{"compound": "LiCuGa2Se2S2", "space_group": "C2", "method": "DFT-HSE06", "density [g/cm³]": 4.309, "mean distance to the nearest neighbour [Å]": 2.346, "lattice constant a [Å]": 12.59, "lattice constant b [Å]": 5.393, "lattice constant c [Å]": 5.396, "β of the conventional cell [°]": 114.7}
{"compound": "Ca2AgIn", "space_group": "#225", "method": "OFR2", "volume [Å³ per atom]": 26.0}
{"compound": "cubic perovskite BaMoO3", "method": "WC", "density of states within about 0.2 eV of the Fermi level [states/eV per atom]": 0.368}
{"compound": "CsAgTe", "space_group": "P4/nmm", "method": "BEEF-vdW", "volume [Å³ per atom]": 38.1}
{"compound": "copper aluminum selenide", "space_group": "#6", "system": "0.5 GPa", "experiment": "CuAlSe2 (chalcopyrite, I-42d) at ambient pressure: band gap = 2.65 eV (110 K, direct)", "method": "HSE06+D3(BJ)", "calculated band gap [eV]": 2.05}
{"compound": "AuZrAsO5", "space_group": "#15", "method": "DFT-r2SCAN", "remark": "doubtful", "hole mass (harmonic mean over directions) [m_e]": 1.983}
{"compound": "Ag2In2Se3S", "space_group": "#6", "system": "-1% axial strain in the [010] direction", "method": "DFT-PBEsol", "remark": "without LO-TO splitting", "top optical phonon [cm⁻¹]": 333}
{"compound": "AlGa2NAs2", "space_group": "Imm2", "system": "+1.5% uniaxial strain along [100]", "method": "GAM", "energy relative to the unstrained cell [meV/atom]": 1.820, "uniaxial stress, positive in tension [GPa]": 2.060}